Simulation summary

When MgO (Fm-3m) is measured, the static permittivity is 9.83 (rocksalt, 300 K). Calculations on MgO with HSE06 yield an εs of 10.0.
Calculations on SrAuO2 (space group C2/m, monoclinic) with PBE0 yield an εs of 13.0.
With r²SCAN, we obtain for Sr2Si5N8 (space group Pmn21) an εs of 12.4.
Calculations on Li4TiO4 (space group Cmcm, orthorhombic) with r²SCAN+rVV10 yield an εs of 7.5.
Calculations on Hg2GeSe4 (space group I-4, tetragonal) with r²SCANh yield an εs of 16.1.
With r²SCAN, we obtain for CsRb2Ho(PO4)2 (space group P-3m1, trigonal) an εs of 8.7.
With r²SCAN0, we obtain for GaSiO3 (space group I4_1/a, tetragonal) an εs of 6.1.
With PBE0, we obtain for BaHf15O31 (space group P1, triclinic) an εs of 19.1.
Calculations on Gd2W3O12 (space group Pbcn, orthorhombic) with r²SCAN, with HSE06's ε∞ yield an εs of 6.3.
Calculations on low-pressure Mg3BN3 with r²SCAN yield an εs of 8.7.
Experimentally, SrWO4 (I41/a) has a static permittivity of 7.9 (ceramic, microwave frequency). Calculations on scheelite SrWO4 with HSE06 yield an εs of 8.9.
Calculations on Rb2VO3 (space group Cmcm) with r²SCAN+U, with HSE06's ε∞ yield an εs of 8.6.
Experiment gives ZnTe (F-43m) a static permittivity of 10.1 (300 K). With HSEsol, we obtain for wurtzite ZnTe (space group P6_3mc, hexagonal) an εs of 9.6.
Calculations on SrTiN2 (space group P4/nmm) with r²SCAN yield an εs of 25.2.
Calculations on BeCdSi2P4 (space group I-4) with r²SCANh yield an εs of 10.6.
Calculations on MgHgO2 (space group R-3m, rhombohedral) with r²SCANh yield an εs of 7.9.
With HSE06, we obtain for Bi2TiO5 (space group Cmc2_1, orthorhombic) an εs of 32.9.
Calculations on Tl3TaO4 (space group Imm2, orthorhombic) with r²SCAN yield an εs of 14.6.
With r²SCAN+U, with HSE06's ε∞, we obtain for ZrWO4 (space group P2/c, monoclinic) an εs of 21.6.
With r²SCAN, we obtain for Cd2SnGeP4 (space group I-4, tetragonal) an εs of 13.4.
Calculations on Mg3FeO4 (space group C2/m, monoclinic) with r²SCAN+U, with HSE06's ε∞ yield an εs of 11.3.
With r²SCAN+U, with HSE06's ε∞, we obtain for ZnCoSi2O6 (space group C2/c, monoclinic) an εs of 7.3.
Calculations on chalcopyrite AgAlSe2 (space group I-42d) with r²SCANh yield an εs of 8.1.
Calculations on Na2AgP (space group Cmcm) with r²SCAN+rVV10 yield an εs of 16.2.
Measurements on SrTa2O6 (phase not stated) find a static permittivity of 110. With HSE06, we obtain for alpha-SrTa2O6 an εs of 49.0.
With r²SCANh, we obtain for CdZn2S3 (space group Cc, monoclinic) an εs of 8.6.
With r²SCAN+rVV10, we obtain for InI7 (space group P-1, triclinic) an εs of 14.1.
With r²SCAN, we obtain for scheelite-type YAsO4 (space group I41/a) an εs of 12.2.
With r²SCAN+U, with HSE06's ε∞, we obtain for CuCo2SiO5 (space group C2/m, monoclinic) an εs of 7.9.
With r²SCAN, we obtain for Y3InO6 (space group R-3, rhombohedral) an εs of 11.6.
With HSEsol, we obtain for Cu3TaTe4 (space group P-43m) an εs of 8.1.
Calculations on Bi2CuFeO6 (space group R3, rhombohedral) with r²SCAN+U, with HSE06's ε∞ yield an εs of 43.9.